DFT results

formula  case  functional  remark  result
α-cristobalite SiO2(101) with 4.9 single silanols per nm²  band of the skeletal bend at CH bonded to two C (the lower in wavenumber of 2 such; one mode per cell) at the reacting site after the step O-H* + SiPh(OMe)3 → O-SiPh(OMe)2* + MeOH, 1.6 nm² cell  DFT (PBEsol)  not checked against measurements; the product may have lower forms  out-of-plane IR intensity per cell 0.0 km/mol
amorphous Si3N4 with surface NH2 (4.3 nm⁻²) and NH (4.3 nm⁻²)  band of the N-H stretch of NH bonded to two Si (2 modes per cell), cell area 1.2 nm²  DFT (PBEsol)  not checked against measurements; one small patch, and a learned potential made the glass  out-of-plane IR intensity per cell 5.6 km/mol
AlN(10-10), with one NH2 on each top Al and one H on each top N  band of the Hf-Cl stretch of Cl bonded to Hf (one mode per cell) at the reacting site after the step N-H* + HfCl4 → N-HfCl3* + HCl, 0.9 nm² cell  rev-vdW-DF2  not checked against measurements; the product may have lower forms; less sure, as it couples to atoms that were held  out-of-plane IR intensity per cell 27 km/mol
GaAs(100)-(2×2), ending in As-S pairs  band of the As-S stretch of S bonded to As and two Ga (mixed with the symmetric Ga-S stretch of S bonded to As and two Ga; one mode per cell), cell area 1.3 nm²  r2SCAN+rVV10  not checked against measurements  out-of-plane IR intensity per cell 0.9 km/mol
(OH + H)/Ge(100)-(2×1) with one pair on every dimer and all pairs oriented alike along the row  band of the bend of OH bonded to Ge (3 modes per cell) at the reacting site before the step O-H* + Hf(NEtMe)4 → O-Hf(NEtMe)3* + HNEtMe, cell area 1.3 nm²  r2SCAN+rVV10  not checked against measurements; this method's intensities are noisy on Si and Ge, and weak ones by twofold or more  out-of-plane IR intensity per cell 99 km/mol
(001) face of silicon (2×1 structure, rest of the surface covered with H)  band of the wag of BH2 bonded to Ge and Si (mixed with the Ge-B stretch of BH2 bonded to Ge and Si; bend of SiH bonded to B and two Si; the lower in wavenumber of 2 such; one mode per cell) at the reacting site after the step BH3(g) → BH2* + H* (at the two atoms of one dimer (bare Si and bare Ge)), cell area 2.4 nm²  rev-vdW-DF2  not checked against measurements; the product may have lower forms  out-of-plane IR intensity per cell 0.5 km/mol
adsorbate-free α-Al2O3(0001)  band of the rock of CH3 bonded to Si (mixed with the antisymmetric Si-C stretch of CH3 bonded to Si; the 2nd highest in wavenumber of 3 such; 2 modes per cell) at the reacting site after the step SiMe3(NMe2) → SiMe3* + NMe2*, cell area 1.4 nm²  DFT (PBEsol)  not checked against measurements; the product may have lower forms; rough, from few k-points  infrared band strength per cell, summed over the two in-plane axes 220 km/mol
clean Si0.5Ge0.5(001)-2×1  band of the Si-H stretch of SiH3 bonded to Si (one mode per cell) at the reacting site after the step SiH4(g) → SiH3* + H* (at the two atoms of one dimer (bare Si and bare Si)), cell area 2.5 nm²  rev-vdW-DF2  not checked against measurements; the product may have lower forms  out-of-plane IR intensity per cell 21 km/mol
adsorbate-free monoclinic HfO2(-111)  band of the symmetric C-H stretch of CH3 bonded to N (one mode per cell) at the reacting site after the step SiMe3(NMe2) → SiMe3* + NMe2*, cell area 1.3 nm²  rev-vdW-DF2  not checked against measurements; the product may have lower forms  out-of-plane IR intensity per cell 12 km/mol